Calculated properties

| formula | system | method | remark | reverse barrier [eV] |
|---|---|---|---|---|
| an O vacancy near the interface of GeO2 on Ge(001) | 2.1 Å into the amorphous GeO2 from interface 1, total charge 0, reaction: Ge-Ge + HF → Ge-F + H-Ge | hybrid DFT (HSE06) | one path at one site in one model; not checked against measurements | 1.60 |